Computed values

## tetragonal Ti4O5 (space group I4/m), lead atom occupying a titanium lattice site, 1 in every 16 substituted
GFN1-xTB (tight binding) results
density of electronic states g(E) within roughly 0.4 eV on either side of the Fermi level: 1.790 states/eV per atom

## Ge7Si4C3 (space group Cm), Sn substituting for C (site 1 of 3), 1 in 9
HSE06 results
density of electronic states g(E) within roughly 0.4 eV on either side of the Fermi level: 0.030 states/eV per atom

## tetragonal ordered Mg0.5Zn1.5LaIn2 (space group P-4m2), neutral vacancy on the indium sublattice (site 1 of 3), supercell size: 30 atoms
HSE06 results
density of electronic states g(E) within roughly 0.4 eV on either side of the Fermi level: 0.316 states/eV per atom

## Ba2Pd3AgIn4 (space group C222)
r²SCAN results
density of electronic states g(E) within roughly 0.4 eV on either side of the Fermi level: 0.556 states/eV per atom

## TiZrCN (space group R3m), O substituting for N, 1 in 7
r²SCAN results
density of electronic states g(E) within roughly 0.4 eV on either side of the Fermi level: 0.294 states/eV per atom

## InGa2N2As (space group Imm2), neutral Ga vacancy (next to 2 N), 30-atom cell
r²SCAN results
density of electronic states g(E) within roughly 0.4 eV on either side of the Fermi level: 0.092 states/eV per atom

## AuCu7 (space group Fm-3m)
PBEsol results
density of electronic states g(E) within roughly 0.4 eV on either side of the Fermi level: 0.318 states/eV per atom

## rhombohedral GaNiSi2O6 (space group R3)
vdW-DF2 results
density of electronic states g(E) within roughly 0.4 eV on either side of the Fermi level: 0.331 states/eV per atom
spin polarisation near the Fermi level: -70.73 %
largest local spin magnetic moment μ_spin: 1.280 μB